First-principles data

ThCr2Si2-type Fe2TbGe2(100) surface, 5.9 Å film by GGA-PBEsol → calculated band gap 0.00 eV
monoclinic AgNCO (No. 11), W-on-Ag substitution, 1 in 8 by TM (remark: doubtful: it includes the strain energy of another functional's geometry) → ΔE_sub 4.54 eV
tetragonal RhIr2Nb (No. 123), neutral C at an interstitial site, 32-atom cell by HSE06 → density of states within about 0.4 eV of the Fermi energy 0.342 states/eV per atom
orthorhombic Ta2O5 (tantala) (No. 65), Sn-on-Ta substitution, 12.5% Sn by GGA-PBEsol → calculated maximum gap around the Fermi energy 2.394 eV, calculated E_gap (HOMO-LUMO) 0.000 eV; vs experiment: undoped Ta2O5 (phase not stated): band gap = 3.9 eV
monoclinic Ba2SiSSe3 (No. 11), P-on-Se substitution (site 1 of 2), 4.17% P by HSE06 → calculated maximum gap around the Fermi energy 1.828 eV, calculated E_gap (HOMO-LUMO) 1.292 eV, total magnetic moment per cell 1 Bohr magnetons, largest single-site spin moment (m_max) 0.405 Bohr magnetons
tetragonal Zn3Au2Nb(101) surface (No. 123), 8.3 Å film by MACE-MPA-0 (machine-learned potential) → E_surf 1.07 J m-2
rhombohedral ZnMgSeTe (No. 160), P-on-Se substitution, 1 in 16 by PET-OMat-S (machine-learned potential) → ΔE_sub 1.64 eV
cubic SnAuSb (No. 216), neutral Cu at an interstitial site, 24-atom cell by r²SCAN → maximum displacement of a host atom from its unrelaxed position 0.120 Å
monoclinic IrY2Si2(010) surface (No. 12), 4.2 Å film by r²SCAN → E_surf 1.72 J m-2
tetragonal AlCu2Ta(110) surface (No. 99), 4.0 Å film by HSE06 → work function Φ 4.31 eV
La2Sr, (110) surface slab, about 8 Å thick by HSE06 → density of states within about 0.2 eV of the Fermi energy 1.062 states/eV per atom
monoclinic Ga4AuCu3Sc4 (No. 6) by r²SCAN → crystal density 6.918 g/cm3, ⟨d_NN⟩ 2.592 Å, unit-cell edge length a 6.555 Å, cell parameter along the b axis 4.229 Å, c 7.327 Å, conventional-cell β 90.15 °
monoclinic SrNb2O6 (strontium metaniobate) (No. 12) by r²SCAN → crystal density 4.624 g/cm3, ⟨d_NN⟩ 1.938 Å, unit-cell edge length a 9.994 Å, cell parameter along the b axis 3.868 Å, c 7.546 Å, conventional-cell β 114.5 °; vs experiment: SrNb2O6 (monoclinic, P21/c): density = 5.11 g/cm³ (298 K)
rhombohedral Y4SeS2 (No. 166) by GGA-PBEsol → density of states within about 0.4 eV of the Fermi energy 0.573 states/eV per atom
rhombohedral Zn2Hg2Se3Te (No. 160), neutral Zn vacancy defect (site 1 of 2), 32-atom cell by r²SCAN → calculated maximum gap around the Fermi energy 0.303 eV, calculated E_gap (HOMO-LUMO) 0.000 eV
anatase titanium dioxide, neutral Ti vacancy defect, 30-atom cell by r²SCAN → total magnetic moment per cell 4 Bohr magnetons
monoclinic Mo2BiYN6 (No. 15) by HSE06 → E_onset (α = 10 μm⁻¹) 2.879 eV, spectral reflectance at 589 nm 27.18 %, RI at 589 nm 3.179, optical extinction coefficient at a wavelength of 589 nm 0.000, RI at 193 nm 2.476, optical extinction coefficient at a wavelength of 193 nm 1.939
Na2MoF6 (P-31m) by LC-ωPBE (remark: doubtful) → calculated maximum gap around the Fermi energy 8.538 eV
trigonal Co3Fe (No. 164) by GGA-PBEsol → density of states within about 0.2 eV of the Fermi energy 1.101 states/eV per atom, spin polarization ratio near the Fermi energy -20.74 %, Voigt–Reuss–Hill shear modulus 134.6 GPa, E_Hill 342.8 GPa, elastic stiffness c11 447.7 GPa, elastic stiffness c12 186.6 GPa
TaV2MoO6 (P1), N substituting for O (site 2 of 2), 1 in 18 by HSE06 (remark: doubtful: it includes the strain energy of another functional's geometry) → ΔE_sub 2.87 eV
monoclinic V2Ti3N4(001) surface (No. 12), 6.2 Å film by LDA → calculated band gap 0.00 eV
A15 trimolybdenum silicide (No. 223), Ta-on-Mo substitution, 1 in 24 by HSE06 → density of states within about 0.4 eV of the Fermi energy 0.383 states/eV per atom
rhombohedral Sr2Ba5(11-20) surface (No. 166), 6.8 Å film by r²SCAN → work function Φ 2.38 eV
Pd8As2P (C2/m) by GGA-PBEsol → formation energy per atom -0.42 eV atom⁻¹
rhombohedral Pb2IrNaO6 (No. 146), neutral Pb on the Na site, 40-atom cell, from the pure elements by r²SCAN → E_form 1.39 eV
cubic PdRuAs(110) surface (No. 216), 12.1 Å film by HSEsol+SOC → work function Φ 4.87 eV
monoclinic RuSbAs(010) surface (No. 14), 12.8 Å film by HSE06 → calculated band gap 0.61 eV
tetragonal GaLa5Te8 (No. 82), neutral La vacancy defect (site 1 of 2), 28-atom cell, from the pure elements by LDA (remark: doubtful: it includes the strain energy of another functional's geometry) → E_form 5.74 eV
cubic RuV3(110) surface (No. 225), 10.4 Å film by HISS (remark: doubtful: it includes the strain energy of another functional's geometry) → E_surf 3.20 J m-2
trigonal In2Te(0001) surface (No. 164), 11.0 Å film by r²SCAN → ⟨d_NN⟩ 3.142 Å, film thickness (nucleus to nucleus) 9.136 Å, separation of the closest pair of atoms 3.130 Å
ZnTe (zinc telluride), Mn-on-Zn substitution, 1 in 16 by GGA-PBEsol → ΔE_sub 1.00 eV
rhombohedral MnSc3N (No. 167) by r²SCAN → calculated band gap 0.00 eV